Task: estimate the HSE06 on r2SCAN+rVV10 geometries result for layered hexagonal GaN alloyed with Mg and Nb (8.33% and 4.17% of the cation sublattice, respectively), flat layers imposed (fully relaxed, single Ga42Mg4Nb2N48 SQS) (remark: not checked against measurements).
Answer: energy relative to the wurtzite-type (B4) structure 391.5 meV per formula unit

Task: estimate the GGA-PBEsol result for the band of the bend of OH bonded to two Al and Hf (mixed with the skeletal bend at CH bonded to two C; the 3rd highest in wavenumber of 3 such; 3 modes per cell) at the reacting site after the step O-H* + Hf(MeCp)2Me(OMe) → O-Hf(MeCp)2(OMe)* + CH4 on hydroxylated (0001) surface of α-Al2O3 at a bridging OH coverage of 15.3 nm⁻² (1.4 nm² supercell) (remark: not checked against measurements; the product may have lower forms).
Answer: IR band intensity per simulation cell (electric field along the surface normal) 14 km/mol

Q: What does CCSD(T)//ωB97X-D3(BJ) give for the formation of the Rh(OH)2⁺/OH⁻ ion pair in electron collisions with free Rh(OH)3 molecules (remark: not checked against measurements; some of this molecule's thresholds have a large triples correction; a ground state's spin is unsure)?
A: The 0 K thermochemical threshold energy is 10.12 eV.

Q: What does r²SCAN give for H_i near the SiO2/4H-SiC interface, polar (0001) and (000-1) faces (1.6 Å into the amorphous SiO2 from interface 1, the Si face, (0001), of 4H-SiC against SiO2, bonded to 1 O at charge +1, bonded to 1 Si at charge -1) (remark: one site in one model; the H stays a proton, with its electrons on the stack's own atoms; its depth differs with its charge; the same calculation in HSE06 missed its lab check)?
A: The disproportionation energy U_eff for 2 D^q → D^(q+1) + D^(q−1), q = 0 is -1.51 eV.

Q: What does GGA-PBEsol give for w-GaN:Sc with Sc at 8.33% of cation sites ((0001) film, biaxial strain ε = +2%, one quasi-random cation arrangement in a Ga44Sc4N48 cell) (remark: not checked against measurements)?
A: The squared thickness-mode coupling factor k_t² is 5.0 %.

Task: estimate the HSE06 on r2SCAN+rVV10 geometries result for an α-PbO2-type (TiO2)_16 cell with Ca occupying 1 and Ta occupying 2 of the Ti positions (minimum-energy configuration among those examined, symmetry C2, at zero applied stress) (remark: not checked against measurements; the α-PbO2-type cell's phonons weren't tested).
Answer: calculated energy band gap 4.36 eV

Q: What does r2SCAN+rVV10//rev-vdW-DF2 give for the bond scission of adsorbed BH3 that gives BH2* and H* on rhodium (111) (remark: the same calculation in rev-vdW-DF2 missed its lab check; the slab's lower magnetic state isn't used)?
A: The forward activation barrier from the adsorbed reactant is 0.12 eV and the apparent activation energy relative to the gas-phase reactant is -2.93 eV.

Task: estimate the HSE result for a Ge interstitial (Ge_i) in bixbyite In2O3 in #206 (most stable configuration on the diffusion path) (remark: a rival form or path lies close; not checked against measurements).
Answer: lowest principal value of the elastic dipole tensor for q = +2, E_F = E_VBM (positive = expansive) 14.1 eV, intermediate principal double-force moment of the defect (elastic dipole, positive = expansive), charge +2, Fermi level at the top of the valence band 14.1 eV and largest principal elastic dipole component, q = +2, Fermi level referenced to and set at the VBM (positive sign for lattice dilation) 25.8 eV

Q: What does r2SCAN ΔSCF on r2SCAN+rVV10 geometries give for a surface O atom (bonded to 2 Zn, and to Zn of the adsorbate; 0.2 Å above the adsorbate-free surface's top heavy atom) beside the adsorbed product of the step O-ZnEt* + H2O → O-Zn(OH)* + C2H6 (earlier: ZnEt2 binds at O-H and loses Et as C2H6) on hydroxylated wurtzite ZnO(0001) (5.6 bridging OH/nm²) (coverage 0.92 × 10¹⁴ cm⁻²) (remark: its lab check passed, but had no case like this; the slab has an unscreened polarization field; the slab's own field lowers the top's lines by roughly 0.2 eV against the substrate's; the product may have lower forms)?
A: The O 1s XPS peak position on a binding-energy scale zeroed at the adsorbate-free surface's vacuum level and calibrated with one measured line is 532.53 eV, the O 1s CLS relative to the substrate component is -0.75 eV and the O 1s initial-state shift vs. the substrate line is -0.66 eV.

Q: What does B2GP-PLYP-D3(BJ)//ωB97X-D3(BJ) give for gaseous GeH3(NEtMe) (name: (ethylmethylamino)germane) (remark: not checked against measurements)?
A: The vertical ionization potential is 8.24 eV and the adiabatic ionisation potential (AIP) is 7.59 eV.

Task: estimate the HSE06 on r2SCAN geometries result for an O atom (neighbours Ga at 1.84 Å (which has 4 O), Zn at 1.87 Å (4 O), Zn at 1.94 Å (5 O); 2.57 Å from the defect) at interstitial H (charge 0; as H on metal; nearest metals Zn at 2.0 Å, Ga at 2.5 Å, Zn at 2.6 Å, Ga at 2.8 Å and Ga at 3.2 Å) in InGaZnO4 with an amorphous structure (remark: a learned potential made the glass; the structure isn't a minimum in HSE06; this form is never the stable one in HSE06).
Answer: isotropic component of the ¹⁷O hyperfine tensor -14.7 MHz, principal ¹⁷O HFCC (smallest in magnitude) -6.0 MHz, intermediate-magnitude principal value of the ¹⁷O hyperfine tensor -6.2 MHz and ¹⁷O hyperfine principal value (largest in magnitude) -32.0 MHz

Task: estimate the r2SCAN+rVV10 result for a surface W atom (bonded to 10 W, and to C and S of the adsorbate; level with the adsorbate-free surface's top heavy atom) beside reacted PhSH (split into C6H5S (on W) and H (on W)) on clean (110) surface of tungsten (coverage 0.88 × 10¹⁴ cm⁻²) (remark: other products may be lower).
Answer: shortest W–W bond 2.72 angstrom, longest W–W bond length 3.20 angstrom, W(surface)-C(adsorbate) bond distance 2.16 angstrom and W(surface)-S(adsorbate) bond distance 2.49 angstrom